Within r2SCAN+rVV10, the (011) surface of NaBi3O8 (space group Cmmm) is found to have a specific surface energy of 0.79 J/m^2. The (13-1) surface of NaAg3Th2O6 (space group C2/m) was studied in r²SCAN, where its specific surface energy equals 0.64 J/m^2. a (101)-oriented Li2ZnSe2 surface (space group Pmm2) was studied in r2SCAN+rVV10 (remark: may be polar), where its specific surface energy equals 0.57 J/m^2. Within r²SCAN, a (100)-oriented Ba16PbPt7O24 surface (space group Amm2) is found to have a specific surface energy of 0.52 J/m^2. Within r²SCAN, a (001)-oriented Ca3Ag8PtV16O48 surface (space group P4) (remark: may be polar) is found to have a specific surface energy of 0.61 J/m^2. Within r²SCAN, the (105) surface of V3WRe5Al (space group I4/mmm) is found to have a specific surface energy of 3.74 J/m^2. Within r2SCAN+rVV10, a (01-12)-oriented NaGe30MoTe8Se24 surface (space group R3m) (remark: perhaps lowered by a distortion) is found to have a specific surface energy of 0.44 J/m^2. a (0001)-oriented RbPa2P3 surface (space group P-3m1) (alt. termination) was studied in r²SCAN, where its specific surface energy equals 0.79 J/m^2. Within r2SCAN+rVV10, a (01-12)-oriented YAuS2 surface (space group R-3m) is found to have a specific surface energy of 0.54 J/m^2. Within r²SCAN, a (110)-oriented Cs4Li4Cu2Ga2Se5S3 surface (space group P1) is found to have a specific surface energy of 0.35 J/m^2. Within r²SCAN, a (1-10)-oriented AgMg8Cd7Te16 surface (space group P1) is found to have a specific surface energy of 0.28 J/m^2. a (12-32)-oriented Zn3TeO6 surface (space group R-3) was studied in r²SCAN, where its specific surface energy equals 1.05 J/m^2. Within r²SCAN, the (011) surface of In14Ge6TeS28 (space group P-1) is found to have a specific surface energy of 0.20 J/m^2. Within r2SCAN+rVV10, a (13-1)-oriented Nb4C3 surface (space group C2/c) is found to have a specific surface energy of 3.06 J/m^2. a (001)-oriented AsSBr surface (space group P2_1/c) was studied in r2SCAN+rVV10, where its specific surface energy equals 0.22 J/m^2. a (10-11)-oriented ε-W2C surface was studied in r²SCAN, where its specific surface energy equals 2.94 J/m^2. The (210) surface of Ni4GeSi (space group Pnma) (no spin) was studied in r²SCAN, where its specific surface energy equals 1.84 J/m^2. Within r²SCAN, the (001) surface of Co5Ga4Bi2 (space group C2/m) is found to have a specific surface energy of 0.10 J/m^2. a (0001)-oriented MgAl2Sb4I8 surface (space group P-3m1) was studied in r2SCAN+rVV10, where its specific surface energy equals 0.10 J/m^2. a (10-11)-oriented TiS2 surface (space group P-3m1) was studied in r²SCAN, where its specific surface energy equals 0.47 J/m^2. Within r2SCAN+rVV10, a (10-14)-oriented ordered Sr0.5Ca0.5O surface (space group R-3m) is found to have a specific surface energy of 0.81 J/m^2. The (103) surface of ZrCuGe2 (space group P4/nmm) was studied in r²SCAN, where its specific surface energy equals 1.53 J/m^2. a (210)-oriented Ac3GeN surface (space group Pm-3m) was studied in r²SCAN (remark: perhaps lowered by a distortion), where its specific surface energy equals 0.56 J/m^2. a (001)-oriented KSbF6 surface (space group P4_2/mcm) was studied in r²SCAN, where its specific surface energy equals 0.21 J/m^2.